Simulation summary

crystal & space group & method & λ at the reflectance dip [nm] & R at the reflectance dip [%] \\
\hline
SrCaY2S4 & P2/m & DFT-r2SCAN & 490 & 3 \\
Hf4Pd & I4/mmm, tetragonal & DFT-r2SCAN & 430 & 41 \\
Zr2Te2Se & P-3m1, trigonal & r2SCAN+rVV10 & 470 & 40 \\
Co8Al & I4/mmm & DFT-r2SCAN & 420 & 54 \\
MgTaCo4 & F-43m, cubic & DFT-r2SCAN & 490 & 52 \\
Ra2YCr3O8 & P4/mmm, tetragonal & r2SCAN+U & 410 & 14 \\
Sc2RuInC & P4/mmm & DFT-r2SCAN & 520 & 43 \\
ordered CoGe0.5Si0.5 & P2_1, monoclinic & DFT-r2SCAN & 420 & 35 \\
V3Ag & Cmmm & DFT-r2SCAN & 420 & 52 \\
TcAuAl2 & P4/mmm, tetragonal & DFT-r2SCAN & 460 & 32 \\
LaNiAgP2 & P4/nmm & DFT-r2SCAN & 620 & 40 \\
BaScMg4 & F-43m, cubic & DFT-r2SCAN & 670 & 37 \\
PtTi4S8 & C2/m, monoclinic & DFT-r2SCAN & 500 & 31 \\
SrCaInGa & F-43m & DFT-r2SCAN & 520 & 48 \\
ZnZrTe2 & Amm2, orthorhombic & DFT-r2SCAN & 570 & 39 \\
Sc2Pd3Zn2 & C2/m & DFT-r2SCAN & 390 & 33 \\
SrAu2ZnGa2 & P-3m1, trigonal & DFT-r2SCAN & 440 & 56 \\
CrMn2 & P-3m1, trigonal & DFT-r2SCAN & 600 & 25 \\
Sn3Bi & Immm & r2SCAN+rVV10 & 560 & 82 \\
Sm3TiSb5 & P6_3/mcm, hexagonal & r2SCAN+rVV10 & 490 & 47 \\
TiCoPtIn & F-43m, cubic & DFT-r2SCAN & 510 & 48 \\
V2WB6 & P6/mmm, hexagonal & DFT-r2SCAN & 460 & 50 \\
YPd4Au & F-43m, cubic & DFT-r2SCAN & 500 & 56 \\
Sr2PdGa3Sn4 & P-4m2, tetragonal & DFT-r2SCAN & 510 & 56 \\